| crystal | symmetry | system | functional | remark | isotropic ¹⁷⁷Hf hyperfine coupling a [MHz] | axial ¹⁷⁷Hf hyperfine coupling b (A∥ = a + 2b) [MHz] |
|---|---|---|---|---|---|---|
| ferroelectric orthorhombic HfO2 | - | F_O–Y_Hf center, charge -1, spin 1/2, on the O site with 3 Hf at a mean 2.10 Å, about C1 symmetry, nucleus: Hf with 7 O at 2.04 to 2.27 Å, 5.75 Å from the atom with the most spin | HSE06 | hardly checked against measurements for such a metal; this charge is never the stable one; the electron may be partly the host's own; the orbital term is left out, and may be large; the isotropic part lacks core polarization | 14.8 | 0.40 |
| HfZrO4 | Pc | Y_Hf–Y_Zr center, polar orthorhombic phase, Hf and Zr in alternate (001) planes, charge -1, spin 1/2, about C1 symmetry, nucleus: Hf with 7 O at 2.05 to 2.21 Å, 2.16 Å from the atom with the most spin | DD-PBE0 on HSE06 geometries | this charge is never the stable one; the isotropic part lacks core polarization | -19.9 | 0.63 |